compound  space group  case  theory  remark  calculated VBM–CBM gap [eV]  observed
PAuF6  Fm-3m, no. 225  -  HSE  -  3.34  -
C18H22P2O4  P-1, no. 2  -  MS2  -  3.43  -
C14H18Br2N2Pd  P-1  at 4 GPa  r2SCAN+D3(BJ)  -  2.59  -
LiAgB2S4  I-4, no. 82  -  GLLB-SC  -  3.65  -
ZrSi3  Pm-3m, no. 221  -  HSE  -  0.00  -
Ta2Zn  Fmmm, no. 69  +2% uniaxial strain along [010]  WC  -  0.00  -
Li2HgGeS3Se  Cm, no. 8  -  HSE  -  2.51  -
MnTiF6  R-3  -  HSE  -  3.98  -
Zr2CoZn  P4/mmm, no. 123  -  HSE  not the ground state; doubtful  0.00  -
HfZrTiSe6  P312, no. 149  -  r²SCAN  -  0.34  -
lithium thioantimonite (Li3SbS3)  R-3, no. 148  -1% biaxial strain in the (0001) plane  WC  -  1.89  -
Sr4Bi2S  I4/mmm  -  r2SCAN0  -  1.76  -
Rh2Al3In3  Pmc21, no. 26  -  SCAN  -  0.00  -
In5Al2Sb7  I-4m2, no. 119  on the lattice of Ga5Al2Sb7  HSE  -  1.13  -
SnGe3Se3Te  Pm, no. 6  -  GW (G₀W₀@PBE)  -  0.80  -
Sc2Te2ClBr  Cm, no. 8  -  LDA  -  1.42  -
GaInSbAs  Pmm2, no. 25  -  TPSS  -  0.00  -
PdCu2Zn2  R-3m, no. 166  on the lattice of PdAu2Zn2  HSE  -  0.00  -
MgLaPd  C2/m, no. 12  at 2 GPa  AM05  -  0.00  -
CrCo2Ge  P4/mmm, no. 123  +1.6% biaxial strain in the (110) plane, other dimensions held  OFR2  -  0.00  -
C16H8Br8GaS4Se8  C2/c, no. 15  +0.5% uniaxial strain along [001]  rVV10  -  0.00  -
ZrRuSi  Pnma, no. 62  +1.2% uniaxial strain along [001]  r2SCAN+SOC  -  0.00  unstrained ZrRuSi (Fe2P type, P-62m): band gap 0 eV (a metal, no gap)
RuO4  C2/c  -  GW (G₀W₀@r2SCAN)  -  4.85  -
LuLi4  I4/m, no. 87  -  HSE03  -  0.00  -